Simulation summary

formula; symmetry; system; functional; result; observed
hexagonal ZnTi2N; P6_3/mmc; -; r²SCAN; "volumetric mass density 5.55 g/cc; energy above the convex hull of competing phases 38 meV atom⁻¹; density of states at the Fermi level 0.49 per eV per atom"; -
2Ha-TaSe2; -; -; rev-vdW-DF2; "volumetric mass density 8.44 g/cc; energy above the convex hull of competing phases 5 meV atom⁻¹; density of states at the Fermi level 0.93 per eV per atom"; density 8.669 g/cm³ (2H)
rhombohedral Y2CaO; R-3m; -; r²SCAN; "volumetric mass density 3.92 g/cc; energy above the convex hull of competing phases 186 meV atom⁻¹; cohesive energy E_c 4.72 eV atom⁻¹; density of states at the Fermi level 0.30 per eV per atom"; -
orthorhombic NiTiAs; Pnma; -; r²SCAN; "volumetric mass density 7.38 g/cc; energy above the convex hull of competing phases -36 meV atom⁻¹; cohesive energy E_c 4.89 eV atom⁻¹; density of states at the Fermi level 0.65 per eV per atom"; -
cubic MgTlF3; Pm-3m; -; r²SCAN; "volumetric mass density 6.98 g/cc; energy above the convex hull of competing phases -1 meV atom⁻¹; cohesive energy E_c 4.36 eV atom⁻¹"; -
triclinic BaRb2Cl6; P-1; -; r2SCAN+rVV10; "volumetric mass density 3.10 g/cc; energy above the convex hull of competing phases 39 meV atom⁻¹; cohesive energy E_c 3.36 eV atom⁻¹"; -
Ca2MnO4; I4/mmm; -; r²SCAN; "volumetric mass density 4.12 g/cc; energy above the convex hull of competing phases 6 meV atom⁻¹; cohesive energy E_c 5.49 eV atom⁻¹"; density 4.067 g/cm³ (K2NiF4 type, powder, 298 K, from measured lattice constants, X-ray density)
rhombohedral Fe4ZnMgO8; R3m; -; r2SCAN+U; "volumetric mass density 4.92 g/cc; energy above the convex hull of competing phases 7 meV atom⁻¹"; -
monoclinic Th3B2C3; P2/m; -; PBEsol; "volumetric mass density 10.13 g/cc; energy above the convex hull of competing phases 6 meV atom⁻¹; density of states at the Fermi level 0.34 per eV per atom"; density 9.94 g/cm³ (from unit cell)
tetragonal BaO2; I4/mmm; -; r²SCAN; "volumetric mass density 5.65 g/cc; energy above the convex hull of competing phases -188 meV atom⁻¹; cohesive energy E_c 4.66 eV atom⁻¹"; density 5.43 g/cm³ (tetragonal)
trigonal LiBF4; P3_121; -; r²SCAN; "volumetric mass density 2.13 g/cc; energy above the convex hull of competing phases 5 meV atom⁻¹; cohesive energy E_c 5.05 eV atom⁻¹"; density 1.967 g/cm³
β-NaFeO2-type MgSiN2; -; spin-restricted; r²SCAN; "volumetric mass density 3.15 g/cc; cohesive energy E_c 5.36 eV atom⁻¹"; MgSiN2 (Pna21): density 3.12 g/cm³ (X-ray density, X-ray powder diffraction)
orthorhombic Ti3GeO8; C222; -; r2SCAN+U; "volumetric mass density 4.24 g/cc; energy above the convex hull of competing phases 29 meV atom⁻¹"; -
orthorhombic VCdO3; Pnma; -; r2SCAN+U; "volumetric mass density 5.22 g/cc; energy above the convex hull of competing phases -13 meV atom⁻¹"; -
hexagonal NiPaP; P6_3/mmc; -; r²SCAN; "volumetric mass density 10.62 g/cc; energy above the convex hull of competing phases 9 meV atom⁻¹; cohesive energy E_c 5.93 eV atom⁻¹; density of states at the Fermi level 0.34 per eV per atom"; -
orthorhombic Re3Ti; Immm; -; r²SCAN; "volumetric mass density 16.99 g/cc; energy above the convex hull of competing phases 56 meV atom⁻¹; cohesive energy E_c 7.11 eV atom⁻¹; density of states at the Fermi level 0.61 per eV per atom"; -
orthorhombic SrSi2B2O8; Pnma; -; r²SCAN; "volumetric mass density 3.37 g/cc; energy above the convex hull of competing phases -14 meV atom⁻¹; cohesive energy E_c 6.56 eV atom⁻¹"; -
rhombohedral CaRbCl3; R-3c; -; r2SCAN+rVV10; "volumetric mass density 2.60 g/cc; energy above the convex hull of competing phases 8 meV atom⁻¹; cohesive energy E_c 4.03 eV atom⁻¹"; -
Ni2V8O15; C2/c; -; r2SCAN+U; "volumetric mass density 5.10 g/cc; energy above the convex hull of competing phases 19 meV atom⁻¹; density of states at the Fermi level 0.14 per eV per atom"; -
L21 ZnNi2Ge; -; -; r2SCAN+rVV10; "volumetric mass density 9.08 g/cc; energy above the convex hull of competing phases 43 meV atom⁻¹; cohesive energy E_c 4.12 eV atom⁻¹; density of states at the Fermi level 0.44 per eV per atom"; -
AgTaF6; P42/mcm; -; r2SCAN+rVV10; "volumetric mass density 5.85 g/cc; energy above the convex hull of competing phases -31 meV atom⁻¹; cohesive energy E_c 5.08 eV atom⁻¹"; -
tetragonal AlGaAg2S4; I-4; -; r²SCAN; "volumetric mass density 4.28 g/cc; energy above the convex hull of competing phases 1 meV atom⁻¹; cohesive energy E_c 3.77 eV atom⁻¹"; -
monoclinic Hf6C5O; C2/m; -; r²SCAN; "volumetric mass density 12.81 g/cc; energy above the convex hull of competing phases -4 meV atom⁻¹; cohesive energy E_c 8.01 eV atom⁻¹; density of states at the Fermi level 0.18 per eV per atom"; -
Fe3Ir8; C2/m; -; r2SCAN+rVV10; "volumetric mass density 18.95 g/cc; energy above the convex hull of competing phases 16 meV atom⁻¹; cohesive energy E_c 6.96 eV atom⁻¹; density of states at the Fermi level 0.68 per eV per atom"; -